{"formula": "amorphous InGaZnO_x (In/Ga/Zn molar ratio 2/3/1)", "case": "O atom (bonded to 1 In and 2 Ga; 2.76 Å from the defect) at an O vacancy holding one H (charge +1; as H on metal; the missing O was bonded to 1 In and 2 Ga; nearest metals Ga at 1.7 Å, In at 2.0 Å, Ga at 2.8 Å, Ga at 2.9 Å and Ga at 3.3 Å)", "xc": "r2SCAN", "remark": "not checked against measurements; a learned potential made the glass; without the cell's charged background, about 0.2 eV higher per unit of positive charge; with the core hole its sign may differ", "initial-state ΔBE(O 1s) vs. the O mean in the defect-free film [eV]": 0.05, "initial-state ΔBE(O 1s) vs. the same atom without the defect [eV]": -0.02}
{"formula": "gaseous ZrCl3(StBu)⁻", "case": "doublet, anion of: (tert-butanethiolato)trichlorozirconium", "xc": "ωB97X-D3(BJ)", "largest ∠Cl–Zr–S [degrees]": 112}
{"formula": "ZrCl₂(NSi₂H₆)⁻/ZrCl₃(NSi₂H₆) DEA channel (gas phase, Cl atom loss with anion rearrangement)", "xc": "B2GP-PLYP-D3(BJ)//ωB97X-D3(BJ)", "remark": "not checked against measurements", "minimum energy thermochemically required for the reaction at 0 K [eV]": 3.76}
{"formula": "bare W(110)", "case": "reaction MoF6 → MoF5* + F* at a full inhibitor layer of 3-hexyne (bound by hexyne → C6H9* + ½ H2; 3.4 per nm²), less one molecule per cell,, 1.48 nm² cell, gas at 10 Pa", "xc": "transition-state theory on optB88-vdW//r²SCAN+rVV10", "remark": "not checked against measurements; an unconfirmed saddle; with estimated vibrations", "common logarithm of the forward reaction rate coefficient (per second, from the adsorbed state) at 400 °C": 11.7}
{"formula": "aqueous cleavage of the Si-H bond of Si-H at a corner of a ten-atom cage cut from silicon and capped with H, as on a (111) face (a cluster model of silicon) by water", "case": "associative pathway in pure water, 3 extra explicit H2O", "xc": "r²SCAN-D4/SMD//B3LYP-D4", "remark": "this method missed its lab check", "Gibbs free energy of the reactant complex relative to the separated reactants at 25 °C [kJ/mol]": 18.6, "ΔG_IM relative to the sum of the isolated reactants (adduct intermediate, T = 25 °C) [kJ/mol]": 107.1, "ΔG‡ of TS2 measured from the separated reactants at 25 °C (Si–H scission and 2 H transfers) [kJ/mol]": 125.1, "relative free energy of the product complex (PC) at 25 °C, with the sum of the isolated reactants set to zero [kJ/mol]": -26.7}
{"formula": "W-for-Si substitution at the CSL interface of tetragonal WSi₂(110) and WC-type TaN(0001) (Ta-terminated)", "case": "single antisite per 0.71 nm², domain-matched 4:9 in surface cells, rotated 0.2°, residual strain of 3.1% and 2.3% in the TaN", "xc": "r2SCAN", "remark": "not checked against measurements; an idealized interface, with no sites tried inside the TaN; the host has moments that may be an artifact; the conductor would break within itself first", "free-surface segregation energy from a substitutional site in bulk WSi2 (negative if bound) (antisite atom on the TaN fracture surface) [eV]": -1.03}
{"formula": "amorphous In-Ga-Zn oxide (In:Ga:Zn = 2:1:2)", "case": "O atom (bonded to 2 In and 1 Zn; 2.72 Å from the defect) at interstitial H (charge -1; as a hydroxyl; nearest metals Zn at 2.3 Å, In at 2.5 Å, Zn at 2.5 Å, In at 2.6 Å and Ga at 2.7 Å)", "xc": "LAK on r²SCAN geometries", "remark": "such values missed their lab check; a learned potential made the glass; it may ionize in a larger cell; metals trap two of the electrons, and in HSE06 such forms are almost never as stable as charge +1; includes a lasting rearrangement of the glass", "¹⁷O C_Q [MHz]": 4.83}
{"formula": "rutile TiO2 with 2 Ge for Ti in 8 formula units", "case": "one quasi-random cell, stress-free, space group P1, the ideal rutile cell's axes a ≤ b, single domain at 0 K and fixed strain", "xc": "PBEsol", "remark": "the same calculation in r2SCAN+rVV10 missed its lab check; functionals disagree on whether it's polar; seems to include a switch that may be irreversible; the cell is polar, so this may be a frozen ferroelectric's response; undoped rutile TiO2 comes out much too soft", "b-axis large-signal dielectric constant κ for a ±1 MV/cm field swing": 192, "P_ind along b (E = 1 MV/cm, stiffer sense) [μC/cm2]": 13.69, "energy storage density at 1 MV/cm along b, in the stiffer direction [J/cm³]": 5.26, "b-axis polarization induced by a 1 MV/cm field of the softer polarity [μC/cm2]": 20.16, "stored energy density ∫E dP from 0 to 1 MV/cm along b, on the softer side of the P–E curve [J/cm³]": 5.05}
{"formula": "atomic H adsorbed on Ru(0001), with a full layer of H in fcc hollows", "case": "coverage of 0.99 × 10¹⁴ cm⁻²", "xc": "RPBE", "remark": "not checked against measurements", "energy of adsorption, negative when adsorption is favorable [eV]": -1.92, "adsorption energy relative to ½ H₂ [eV]": 0.37}
{"formula": "Al₂O₃/In₀.₅Ga₀.₅As(001) stack (As-terminated substrate)", "case": "As atom (bonded to 2 Ga at 2.48 to 2.50 Å and 2 In at 2.62 to 2.63 Å; 9.7 Å into the In0.5Ga0.5As from the interface) in a stack", "xc": "r²SCAN ΔSCF on HSE06 geometries", "remark": "atoms' shifts narrowly missed their lab check; one small model of the interface; the alloy is an ordered stand-in", "As 3d binding energy shift relative to the average inside the In₀.₅Ga₀.₅As layer [eV]": 0.01}
{"formula": "orthorhombic SiTi", "sg": "Pnma", "case": "migration of the N interstitial", "xc": "r²SCAN+rVV10 on rescaled r²SCAN geometries", "remark": "not checked against measurements", "[010] migration barrier ΔE_mig without zero-point vibrational energy (ZPVE) [eV]": 1.01, "energy barrier for [010] diffusion with zero-point vibrational energy from r2SCAN [eV]": 1.01}
{"formula": "a-HfO₂/a-SiO₂ stack", "case": "Si atom (bonded to 3 O at 1.62 to 1.64 Å and 1 Si at 2.27 Å; 3.6 Å from the defect's centre; 1.4 Å into the amorphous SiO2 from the interface) at an O vacancy with added F (charge -1; 1.6 Å into the amorphous HfO2 from the interface) in a stack", "xc": "r²SCAN ΔSCF on HSE06 geometries", "remark": "atoms' shifts narrowly missed their lab check; one small model of the interface; includes a wider rearrangement of the stack; atoms move off their sites; the frozen core made Si's shifts 12% too large in test molecules", "ΔBE(Si 2p) vs. the interior mean of defect-free amorphous SiO₂ [eV]": -1.59}
{"formula": "O atom adsorbed on the clean Pt(111) surface", "case": "coverage of 0.94 × 10¹⁴ cm⁻²", "xc": "RPBE", "length of the shortest adsorbate-to-surface O-Pt bond [Å]": 2.06}
{"formula": "ethylenediamine-assisted hydrolysis of the Ge–Si bond in Ge(SiH₃)(OH)₂-SiH₃ (SiGe cluster model) in aqueous solution", "case": "extra explicit waters: 3, etchant: 1 M, mechanism: associative", "xc": "PBE0-D3(BJ)/SMD//B3LYP-D4", "remark": "this method missed its lab check; the change with temperature is unreliable; ωB97M-V's barriers for Ge and SiGe are far above those from measured etch rates", "log₁₀(k_TST/s⁻¹) per bond (80 °C, [etchant] = 1 M)": -1.9}
{"formula": "amorphous SiO₂ surface with an OH density of 4.1 nm⁻²", "case": "reaction Ru(tmm)(CO)3 → Ru(tmm)(CO)2* + CO (Ru(tmm)(CO)3 = tricarbonyl(trimethylenemethane)ruthenium) at a full inhibitor layer of acetic acid (bound by AcOH + OH* → C2H3O2* + H2O; 3.4 per nm²), less one molecule per cell,, in-plane cell area 1.45 nm²", "xc": "ωB97M-V//r²SCAN+rVV10", "remark": "not checked against measurements; one patch of a glass that a learned potential made; the slab has a lower form", "ΔE‡ relative to the separated reactants [eV]": 0.99, "transition-state energy relative to the adsorbed state [eV]": 1.68, "change in transition-state energy due to the inhibitor (inhibited − uninhibited, most favorable site on each) [eV]": 0.15, "ΔE_r for forming the adsorbed products from the non-interacting reactants [eV]": 0.67, "reaction energy including product desorption, relative to the separated reactants [eV]": 0.96}
{"formula": "a free-standing (111) film of 5 cation layers cut from polar orthorhombic (Pca21) ZrO2", "case": "polar axis c, at -1.5% biaxial strain, bare", "xc": "r²SCAN+rVV10", "remark": "not checked against measurements", "CN_eff (cation layer 1 from the polarization's positive face)": 5.7, "CN_eff (cation layer 2 from the polarization's positive face)": 6.6, "CN_eff (cation layer 3 from the polarization's positive face)": 6.6, "CN_eff (cation layer 4 from the polarization's positive face)": 6.6, "CN_eff (cation layer 5 from the polarization's positive face)": 5.6}
{"formula": "monoclinic ordered Hf₀.₅Zr₀.₅O₂", "sg": "Pc", "case": "missing O atom paired with a F substitutional on O, polar orthorhombic phase, Hf and Zr in alternate (001) planes, charge 0, spin 1/2, on the O site with 2 Hf and 1 Zr at a mean 2.11 Å and the O site with 2 Hf and 2 Zr at a mean 2.19 Å, about C1 symmetry, nucleus: Hf with 5 O at 2.09 to 2.22 Å and 1 F at 2.19 Å, 3.21 Å from the atom with the most spin", "xc": "r²SCAN on HSE06 geometries", "Voronoi spin population of the atom [electrons]": 0.171}
{"formula": "BH₂OC(CH₃)(CHC(CH₃)(O))* on Ir(211)", "xc": "rev-vdW-DF2", "remark": "this method missed its lab check on binding energies; a bond is so stretched that an adsorbate may be little more than its pieces; some starts fell apart, so it may be short-lived", "adsorption Gibbs free energy ΔG_ads(T, p) at T = 200 °C and p = 10 Pa, harmonic approximation [eV]": -1.36, "adsorption Gibbs free energy ΔG_ads(T, p) at T = 300 °C and p = 10 Pa, harmonic approximation [eV]": -1.07, "adsorption Gibbs free energy ΔG_ads(T, p) at T = 400 °C and p = 10 Pa, harmonic approximation [eV]": -0.79}
{"formula": "Si0.5Ge0.5(100)-(2×1), with one Cl on each dimer atom", "case": "etch step (*Ge)(*Si)SiCl2 → the surface without it + SiCl2(g) (SiCl2 leaving; once the site has reacted with 1 Cl2), 1.22 nm² cell", "xc": "HSE06-D3(BJ)//r²SCAN+rVV10 with a ωB97M-V cluster correction", "remark": "r2SCAN+rVV10 missed its lab check on barriers; a lower path may exist; includes the strain of a crowded layer; no saddle was found; one random arrangement of the alloy", "E_act [eV]": 1.98, "E_a,overall (largest rise from any state to a later one, incl. desorption) [eV]": 1.98}
{"formula": "amorphous InGaZnO_x (In/Ga/Zn molar ratio 5/1/3)", "case": "O atom (neighbours Zn at 2.04 Å (which has 4 O), Zn at 2.05 Å (4 O), In at 2.11 Å (5 O), In at 2.16 Å (5 O); 2.51 Å from the defect) at an O vacancy holding two H (charge 0; as two H on metals; the missing O was bonded to 3 In and 1 Zn; nearest metals In at 2.0 Å, In at 2.5 Å, Zn at 2.5 Å, In at 2.7 Å and In at 2.8 Å)", "xc": "r2SCAN", "remark": "not checked against measurements; a learned potential made the glass; includes a lasting rearrangement of the glass; with the core hole its sign may differ", "initial-state ΔBE(O 1s) vs. the O mean in the defect-free film [eV]": 0.33, "initial-state ΔBE(O 1s) vs. the same atom without the defect [eV]": 0.56}
{"formula": "amorphous InZnO_x (In/Zn = 1/5)", "case": "O atom (bonded to 4 Zn at 1.95 to 2.10 Å), quenched sample no. 2, free of defects", "xc": "r2SCAN", "remark": "such values missed their lab check; a learned potential made the glass", "¹⁷O C_Q [MHz]": -1.67, "quadrupolar asymmetry": 0.77}
{"formula": "Si(NH₂)F₂-N(SiH₃)₂(aq)", "case": "before reaction begins at the bond denoted by the dash", "xc": "B3LYP-D4/C-PCM", "interatomic distance r(Si-N) for the bond to the departing group [Å]": 1.698}
{"formula": "gas-phase dissociative ionization e⁻ + SiMe2(OH) → SiMe2⁺ + OH + 2 e⁻", "xc": "r²SCAN-D4//ωB97X-D3(BJ)", "remark": "not checked against measurements", "minimum energy thermochemically required for the reaction at 0 K [eV]": 11.99}
{"formula": "MoF₆* → MoF₅* + F* on Si-terminated tetragonal MoSi₂(112) with 9.7 F/nm² preadsorbed", "case": "slab cell with a surface area of 1.24 nm²", "xc": "harmonic transition-state theory on RPBE//rev-vdW-DF2", "remark": "the barrier may be too high, as the path starts above the reactants' lowest state; the surface itself rearranges; the layer rearranges into a higher form than its reference, and a lower one may exist; may include a further rebuilding of the surface; any barrier to entering the layer is left out", "log10 of the reactive sticking coefficient at 300 °C, neglecting site blocking by the layer": -15.7}